- Mg-Ru-Sn compound Mg2Ru2Sn, (100) slab, about 10 Å thick (on the ordered crystal's own axes), with Cd for the outermost Mg: DFT (PBEsol) average nearest-neighbor distance 2.570 Å, out-of-plane distance between the outermost atoms 8.590 Å, nearest-neighbor distance between a substituted site and the rest of the film 2.726 Å